Simulation summary

According to PBEsol, intermetallic Ta5Rh (space group Cmmm, orthorhombic) has a lowest zone-centre optic mode frequency (negative when imaginary) of 99.45 cm^-1.

At the r2SCAN level, an intermetallic Pt4Zn3Ga(100) slab (space group I4/mmm, tetragonal) (6.0-Å-thick slab) shows a mean nearest-neighbour (NN) spacing of 2.598 angstrom, a geometric slab thickness excluding atomic radii of 4.645 angstrom and a shortest nearest-neighbor distance of 2.515 angstrom.